Calculated properties

tetragonal RhTaZr₂ in No. 123
functional: PET-OMat-S (machine-learned potential)
compression modulus: 145 GPa

monoclinic AuCuBa₂O₄ in No. 12
functional: SevenNet-l3i5 (machine-learned potential)
compression modulus: 72 GPa

trigonal TlGeP in No. 156
functional: HSE06
compression modulus: 59 GPa

rhombohedral Ni₂LaGe in No. 166
functional: PBEsol
compression modulus: 102 GPa